Computed values

Crystal	Symmetry	Case	Method	Remark	Result
NbRh2Zn intermetallic	I4/mmm, no. 139	(100) surface, 4.0-Å-thick slab	MVS	-	density of states within about 0.2 eV of the Fermi energy 1.047 states/eV per atom
Sr5Mg4Zn intermetallic	P4/mmm, no. 123	(101) surface, 4.0-Å-thick slab	BEEF-vdW	-	density of states within about 0.2 eV of the Fermi energy 1.295 states/eV per atom
Fe2Co3Ni2	-	(100) film, about 8 Å thick (on the ordered crystal's own axes), with Cu for the outermost Fe	r2SCAN	-	density of states within about 0.2 eV of the Fermi energy 0.811 states/eV per atom; spin polarization around the Fermi energy -68.03 %; largest atomic spin magnetic moment 2.969 μ_B
Au3Zn	P-6m2	(11-20) surface, 4.4 Å film	HSE06	-	density of states within about 0.2 eV of the Fermi energy 0.290 states/eV per atom
Ti2WAl intermetallic	Fm-3m, no. 225	(110) surface, 4.5-Å-thick slab	HSE12	-	density of states within about 0.2 eV of the Fermi energy 0.761 states/eV per atom
NbW4Mo intermetallic	P3m1, no. 156	(11-20) surface, 9.0-Å-thick slab	MS-B86bl	doubtful	density of states within about 0.2 eV of the Fermi energy 0.647 states/eV per atom
yttrium hafnium nitride (YHf2N3)	-	slab model of the (11-20) surface, roughly 10 angstroms thick, using the ordered phase's crystallographic axes	SG4	-	density of states within about 0.2 eV of the Fermi energy 0.447 states/eV per atom
lanthanum yttrium sulfide (LaYS2)	R-3m, no. 166	(11-20) surface, 3.9-Å-thick slab	HSE06	doubtful	density of states within about 0.2 eV of the Fermi energy 0.676 states/eV per atom
tungsten platinum germanide (WPt2Ge3)	Pmc21, no. 26	(010) surface, 9.3-Å-thick slab	PBEsol	-	density of states within about 0.2 eV of the Fermi energy 0.676 states/eV per atom
In3Ga2PSb4	Imm2, no. 44	-	LDA	-	density of states within about 0.2 eV of the Fermi energy 0.042 states/eV per atom
strontium manganese silicide (SrMnSi)	P4/nmm, no. 129	(100) surface, 5.9-Å-thick slab	PBEsol	-	density of states within about 0.2 eV of the Fermi energy 0.901 states/eV per atom; spin polarization around the Fermi energy 7.19 %; largest atomic spin magnetic moment 2.143 μ_B
yttrium niobium boride (YNb2B6)	P6/mmm, no. 191	(10-10) surface, 9.4-Å-thick slab	HISS	-	density of states within about 0.2 eV of the Fermi energy 0.251 states/eV per atom
PtAg	P-3m1	(10-10) surface, 9.6 Å film	LDA	doubtful: the cells may differ in a second way, such as a distortion that only some of them made, so their differences needn't come from the stated change	density of states within about 0.2 eV of the Fermi energy 0.762 states/eV per atom
FeCo2Al3 intermetallic	P4/mmm, no. 123	(101) surface, 10.7-Å-thick slab	HSE06	-	density of states within about 0.2 eV of the Fermi energy 0.217 states/eV per atom; spin polarization around the Fermi energy 14.24 %; largest atomic spin magnetic moment 3.046 μ_B
lanthanum gallium germanide (La3Ga2Ge4)	C2/m, no. 12	(110) surface, 12.0-Å-thick slab	HSE06	-	density of states within about 0.2 eV of the Fermi energy 0.291 states/eV per atom
Au7Cu2 intermetallic	P-62m, no. 189	(10-10) surface, 20.0-Å-thick slab	BEEF-vdW	-	density of states within about 0.2 eV of the Fermi energy 0.271 states/eV per atom
IrSn4	P4/nbm	-	WC	-	density of states within about 0.2 eV of the Fermi energy 0.341 states/eV per atom
RaMnSbF	P4/nmm	(101) surface, 8.2 Å film	r2SCAN	not the ground state	density of states within about 0.2 eV of the Fermi energy 0.247 states/eV per atom; spin polarization around the Fermi energy -81.37 %; largest atomic spin magnetic moment 4.544 μ_B
nickel iron selenide (NiFe2Se4)	C2/m, no. 12	(001) surface, 15.6-Å-thick slab	r2SCAN	doubtful	density of states within about 0.2 eV of the Fermi energy 0.511 states/eV per atom; spin polarization around the Fermi energy -10.62 %; largest atomic spin magnetic moment 2.999 μ_B
scandium selenide (Sc3Se)	-	slab model of the (001) surface, ~8 Å thick, outermost Sc replaced by Al	r2SCAN	-	density of states within about 0.2 eV of the Fermi energy 0.666 states/eV per atom
Sr2Ni3 intermetallic	Immm, no. 71	(100) surface, 8.4-Å-thick slab	PBEsol	-	density of states within about 0.2 eV of the Fermi energy 1.184 states/eV per atom
WPd4 intermetallic	R-3m, no. 166	-	HSE12s	-	density of states within about 0.2 eV of the Fermi energy 0.823 states/eV per atom
titanium germanide (Ti3Ge2)	P4/mbm, no. 127	-	MS0	-	density of states within about 0.2 eV of the Fermi energy 0.801 states/eV per atom
ScAuSn	P63mc	(10-10) surface, 7.8 Å film	AM05	-	density of states within about 0.2 eV of the Fermi energy 0.572 states/eV per atom
Y3CBi	P4/mbm, no. 127	-	PBEsol	-	density of states within about 0.2 eV of the Fermi energy 0.624 states/eV per atom
(010) Ag2SbTe2Se surface	Cmc21, no. 36	10.8-Å-thick slab	HSE06	-	density of states within about 0.2 eV of the Fermi energy 0.205 states/eV per atom
CaAl4	I4/mmm	(100) surface, 6.4 Å film	HISS	-	density of states within about 0.2 eV of the Fermi energy 0.405 states/eV per atom
U2Pt2In	P42/mnm	(100) surface, 14.8 Å film	LDA	-	density of states within about 0.2 eV of the Fermi energy 2.330 states/eV per atom; spin polarization around the Fermi energy 42.73 %; largest atomic spin magnetic moment 1.989 μ_B
potassium hexafluoroplatinate(V) (KPtF6)	R-3, no. 148	-	r2SCAN	-	density of states within about 0.2 eV of the Fermi energy 1.251 states/eV per atom
hafnium zirconium chromium nitride (HfZr2Cr2N5)	C2/m, no. 12	(001) surface, 9.8-Å-thick slab	PBEsol	-	density of states within about 0.2 eV of the Fermi energy 0.451 states/eV per atom; spin polarization around the Fermi energy 14.64 %
titanium molybdenum aluminum carbide (TiMoAlC)	P63mc, no. 186	(11-20) surface, 6.0-Å-thick slab	HSE06	-	density of states within about 0.2 eV of the Fermi energy 0.307 states/eV per atom
PdNi2Sn4 intermetallic	C2/m, no. 12	(001) surface, 15.2-Å-thick slab	LDA	-	density of states within about 0.2 eV of the Fermi energy 0.584 states/eV per atom